Simulation summary

According to r2SCAN, Pd2Ga3 (P63/mmc) (on the lattice of Pd2Sn3) (remark: doubtful) has a density of states within about 0.2 eV of the Fermi level of 0.469 states/eV per atom.